CuBS₂ (P4̄2m) / r2SCAN / shear modulus 18 GPa / Young's modulus 46 GPa
Hf5TiN5 (C2/m) / r2SCAN / shear modulus 139 GPa / Young's modulus 351 GPa
NbWS₅ (Pm) / r2SCAN+rVV10 / formation energy -0.9 eV/atom
MgPdInSb₃ (P3m1) / r2SCAN+rVV10 / formation energy -0.3 eV/atom
Fe₅Pd (P4/nmm) / r2SCAN / formation energy 0.0 eV/atom
Cr4WO12 (C2/c) / r2SCAN+U / formation energy -2.0 eV/atom
CoAlB (C2/m) / r2SCAN / formation energy -0.3 eV/atom
RbMoO₂ (R3̄m) / r2SCAN+U / density 5.99 g/cm³ / energy above competing phases 79 meV/atom
Sc₂MoO₆ (I4̄2m), spin polarisation off / r2SCAN / formation energy -3.0 eV/atom
BiMoS₃ (P1) / r2SCAN+rVV10 / volume 23 Å³/atom
Mn9Ga5Al2 (P4/mmm) / r2SCAN / shear modulus 68 GPa / Young's modulus 161 GPa
ruthenium tetraboride(210) slab (P4₂/nmc) / r2SCAN / surface energy 2.1 J/m2
Sc₂SnTe₄ (C2/m), spin polarisation off / r2SCAN+rVV10 / formation energy -1.1 eV/atom
Mg3TiSe5 (C2/c) / r2SCAN+rVV10 / magnetic moment 0.0 μB/atom
MgCrAs(001) slab (P4/nmm) / r2SCAN / work function 2.9 eV
Cu₅FeRh₆O₁₃ (P6̄m2) / r2SCAN+U / volume 12 Å³/atom